Simulation summary

We ran ensemble Monte Carlo (on r2SCAN's valleys corrected by HSE06) on chalcopyrite MgP2Si and found that its electron drift velocity reduction from E_peak to 2E_peak (T = 600 K) is 15 %, its electron peak velocity v_peak at 600 K is 0.98 10⁷ cm/s, its field required for 90% of maximum electron velocity at 600 K is 75 kV/cm, its μ_e along the field (Monte Carlo, 600 K) is 160 cm2/V·s, its ensemble-averaged electron energy at a field of 100 kV/cm and a lattice temperature of 600 K is 0.272 eV and its mean electron velocity over the first 50 nm of travel (E = 100 kV/cm, T = 600 K) is 1.04 10⁷ cm/s.